Simulation summary

DFT (r2SCAN) predicts that CuAg (P4/nmm, No. 129) has a theoretical density of 9.864 g/cm^3, a nearest-neighbor distance averaged over all atoms of 2.591 Å, a unit-cell parameter a of 2.804 Å, a c of 7.343 Å and a mean distance between the silver site and the 12 closest atoms of 2.818 Å. When CuAg (amorphous) is measured, the density is 9.75 g/cm³ (metallic glass).
DFT (r2SCAN) predicts that ScIrRhSi2 (I-4m2) has a theoretical density of 8.489 g/cm^3, a nearest-neighbor distance averaged over all atoms of 2.489 Å, a unit-cell parameter a of 3.988 Å, a c of 9.745 Å and a mean distance between the iridium site and the 4 closest atoms of 2.364 Å.
DFT (r2SCAN) gives Mn₈B₃C (P422, No. 89) a theoretical density of 7.908 g/cm^3, a nearest-neighbor distance averaged over all atoms of 2.094 Å, a unit-cell parameter a of 4.989 Å, a c of 4.083 Å, an average nearest-neighbor distance around B (CN = 10) of 2.121 Å and an average nearest-neighbor distance around C (CN = 10) of 2.104 Å.
DFT (r2SCAN) gives Cd4Se3O (Cm) a theoretical density of 5.799 g/cm^3, a nearest-neighbor distance averaged over all atoms of 2.433 Å, a unit-cell parameter a of 15.16 Å, a length of lattice vector b of 4.193 Å, a c of 7.168 Å and a β (conventional cell) of 118.0 degrees.
DFT (r2SCAN) gives AlSi₅Mo₂Ru₄ (I4/mmm, No. 139) a theoretical density of 8.167 g/cm^3, a nearest-neighbor distance averaged over all atoms of 2.525 Å, a unit-cell parameter a of 4.153 Å, a c of 18.01 Å and a mean distance between the aluminum site and the 8 closest atoms of 2.565 Å.
DFT (r2SCAN) predicts that Mg₃LiTlO₄ (Cm, No. 8) has a theoretical density of 5.094 g/cm^3, a nearest-neighbor distance averaged over all atoms of 2.042 Å, a unit-cell parameter a of 11.32 Å, a length of lattice vector b of 3.465 Å, a c of 7.960 Å and a β (conventional cell) of 133.4 degrees.
DFT (r2SCAN) predicts that GaInCu₂Te₄ (I-42m, No. 121) has a theoretical density of 5.928 g/cm^3, a nearest-neighbor distance averaged over all atoms of 2.618 Å, a unit-cell parameter a of 6.141 Å, a c of 12.21 Å and a mean distance between the tellurium site and the 4 closest atoms of 2.658 Å.
DFT (r2SCAN) predicts that NbTaLu₂Se₈ (C2, No. 5) has a theoretical density of 7.175 g/cm^3, a nearest-neighbor distance averaged over all atoms of 2.562 Å, a unit-cell parameter a of 8.088 Å, a length of lattice vector b of 14.03 Å, a c of 6.394 Å and a β (conventional cell) of 126.8 degrees.
DFT (r2SCAN) gives BaSrPdPtH8 (Cm) a theoretical density of 5.564 g/cm^3, a nearest-neighbor distance averaged over all atoms of 1.820 Å, a unit-cell parameter a of 8.473 Å, a length of lattice vector b of 5.038 Å, a c of 8.469 Å and a β (conventional cell) of 118.0 degrees.
DFT (r2SCAN) gives SnSe2 (C2221) a theoretical density of 4.269 g/cm^3, a nearest-neighbor distance averaged over all atoms of 2.544 Å, a unit-cell parameter a of 6.040 Å, a length of lattice vector b of 12.41 Å, a c of 11.49 Å and a mean distance between the tin site and the 4 closest atoms of 2.553 Å. In the lab, SnSe2 (trigonal, P-3m1) shows a density of 6.01 g/cm³.
DFT (r2SCAN) gives TaMoCo6 (P-6m2) a theoretical density of 11.48 g/cm^3, a nearest-neighbor distance averaged over all atoms of 2.458 Å, a unit-cell parameter a of 5.084 Å, a c of 4.074 Å and a mean distance between the cobalt site and the 12 closest atoms of 2.521 Å.
hybrid DFT (HSE06) gives MgBa₄Se₅ (R-3m, No. 166) a theoretical density of 4.888 g/cm^3, a nearest-neighbor distance averaged over all atoms of 3.178 Å, a unit-cell parameter a of 4.531 Å, a c of 55.51 Å and a mean distance between the barium site and the 6 closest atoms of 3.275 Å.
DFT (r2SCAN) predicts that Sn₃TiO₈ (Immm, No. 71) has a theoretical density of 6.302 g/cm^3, a nearest-neighbor distance averaged over all atoms of 2.002 Å, a unit-cell parameter a of 6.291 Å, a length of lattice vector b of 6.669 Å, a c of 6.682 Å and an average nearest-neighbor distance around Ti (CN = 6) of 1.981 Å.
r2SCAN+D3(BJ) predicts that InS₃ (P1, No. 1) has a theoretical density of 3.490 g/cm^3, a nearest-neighbor distance averaged over all atoms of 2.222 Å, a unit-cell parameter a of 3.964 Å, a length of lattice vector b of 6.501 Å, a c of 8.523 Å and an average nearest-neighbor distance around S (CN = 2) of 2.282 Å.
DFT (r2SCAN) gives NiTa (P4/mmm, No. 123) a theoretical density of 14.18 g/cm^3, a nearest-neighbor distance averaged over all atoms of 2.695 Å, a unit-cell parameter a of 2.733 Å, a c of 3.757 Å and a mean distance between the nickel site and the 12 closest atoms of 2.708 Å.
rVV10 predicts that MnPbSeTe (P4mm) (remark: not the ground state) has a theoretical density of 6.584 g/cm^3, a nearest-neighbor distance averaged over all atoms of 2.782 Å, a unit-cell parameter a of 4.237 Å, a c of 6.587 Å and a mean distance between the manganese site and the 5 closest atoms of 2.937 Å.